First-principles data

Task: estimate the r2SCAN+rVV10 result for a neutral Se vacancy in ZrSe3 (space group P21/m) (site 2e at 0.04 0.25 0.83, Se-rich).
Answer: E$_{form}$ 0.64 eV

Task: estimate the r2SCAN result for a neutral Ti vacancy in Ba3SrTi4O12 (space group I4mm) (Ti-rich).
Answer: E$_{form}$ 13.68 eV

Task: estimate the r2SCAN result for a neutral Mo vacancy in Gd2MoO6 (space group C2/c) (Mo-rich).
Answer: E$_{form}$ 12.81 eV

Q: What does r2SCAN give for a neutral Be vacancy in BeSnP2 (space group I-42d) (Be-rich)?
A: The E$_{form}$ is 3.61 eV.

Task: estimate the r2SCAN result for the neutral $\mathrm{V_{As}}$ defect in CuAu-ordered Ga$_{2}$AsP (under arsenic-rich conditions).
Answer: E$_{form}$ 3.73 eV

Task: estimate the r2SCAN+rVV10 result for a neutral Ga-site vacancy in strontium gallium aluminum selenide SrGaAlSe4 (space group P4/nbm, #125) (μ_Ga at the Ga-rich limit).
Answer: E$_{form}$ 4.58 eV

Q: What does r2SCAN give for the neutral $\mathrm{V_{O}}$ defect in rhombohedral CaSrO$_{2}$ (space group R$\bar{3}$m) (under oxygen-rich conditions)?
A: The E$_{form}$ is 7.10 eV.

Task: estimate the r2SCAN result for the neutral $\mathrm{V_{N}}$ defect in tetragonal ZrScN$_{2}$ (space group P4/mmm) (Wyck. 1b, frac. coords. 0 0 0.5, N-rich environment).
Answer: E$_{form}$ 4.25 eV

Task: estimate the r2SCAN result for the neutral $\mathrm{V_{Si}}$ defect in tetragonal Y$_{5}$Si$_{2}$Bi (space group I4/mcm) (under silicon-rich conditions).
Answer: E$_{form}$ 2.84 eV

Task: estimate the r2SCAN+U+rVV10 result for a neutral Cl vacancy in CdI2-type VCl2 (space group P-3m1) (Cl-rich).
Answer: E$_{form}$ 4.51 eV

Task: estimate the r2SCAN result for the neutral $\mathrm{V_{Al}}$ defect in rhombohedral Al$_{8}$ZrC$_{7}$ (space group R$\bar{3}$m) (Wyckoff 6c, x = 0, y = 0, z = 0.18, aluminum-rich).
Answer: E$_{form}$ 4.50 eV

Q: What does r2SCAN give for the neutral $\mathrm{V_{La}}$ defect in monoclinic lanthanum tantalate (under lanthanum-rich conditions)?
A: The E$_{form}$ is 13.76 eV.

Task: estimate the r2SCAN result for the neutral $\mathrm{V_{N}}$ defect in tetragonal ZrMgN$_{2}$ (space group I4$_{1}$/amd) (under nitrogen-rich conditions).
Answer: E$_{form}$ 3.27 eV

Task: estimate the r2SCAN result for the neutral $\mathrm{V_{Cu}}$ defect in hexagonal SnCu$_{3}$ (space group P6$_{3}$/mmc) (under copper-rich conditions).
Answer: E$_{form}$ 0.35 eV

Task: estimate the r2SCAN result for the neutral $\mathrm{V_{O}}$ defect in cubic Ir$_{4}$Cu$_{3}$CaO$_{12}$ (space group Im$\bar{3}$) (under oxygen-rich conditions).
Answer: E$_{form}$ 3.24 eV

Q: What does r2SCAN give for a neutral O vacancy in Bi2O(SO4)2 (space group P-1) (site 2i at 0.11 0.89 0.07, O-rich)?
A: The E$_{form}$ is 2.49 eV.

Task: estimate the r2SCAN result for the neutral $\mathrm{v_{V}}$ defect in rhombohedral VNa$_{3}$O$_{3}$S (space group R3c) (under vanadium-rich conditions) (remark: ends as S on V's site beside a vacancy of S).
Answer: E$_{form}$ 6.41 eV

Task: estimate the r2SCAN+rVV10 result for the neutral $\mathrm{V_{Se}}$ defect in trigonal selenium (under selenium-rich conditions).
Answer: E$_{form}$ 1.38 eV

Q: What does r2SCAN give for the neutral $\mathrm{V_{Ti}}$ defect in C11b PdTi$_{2}$ (under titanium-rich conditions) (remark: ends as Pd on Ti's site beside a vacancy of Pd)?
A: The E$_{form}$ is 2.42 eV.

Q: What does r2SCAN give for the neutral $\mathrm{V_{Cu}}$ defect in orthorhombic AlAu$_{6}$Cu$_{2}$ (space group Fmmm) (under copper-rich conditions)?
A: The E$_{form}$ is 0.36 eV.

Task: estimate the r2SCAN result for the neutral $\mathrm{V_{P}}$ defect in monoclinic Sr$_{2}$P$_{2}$S$_{6}$ (space group P2$_{1}$/c) (under phosphorus-rich conditions).
Answer: E$_{form}$ 3.37 eV

Q: What does r2SCAN give for the neutral $\mathrm{V_{Si}}$ defect in hexagonal YSrSi$_{4}$N$_{7}$ (space group P6$_{3}$mc) (Wyckoff position 2a at (0, 0, 0.45), Si-rich limit)?
A: The E$_{form}$ is 7.47 eV.

Task: estimate the r2SCAN result for a neutral O vacancy in BiTaO4 (space group P-1) (site 2i at 0.49 0.11 0.18, O-rich).
Answer: E$_{form}$ 4.25 eV

Q: What does r2SCAN give for the neutral $\mathrm{V_{Co}}$ defect in tetragonal CoLaGe$_{3}$ (space group I4mm) (under cobalt-rich conditions)?
A: The E$_{form}$ is 1.55 eV.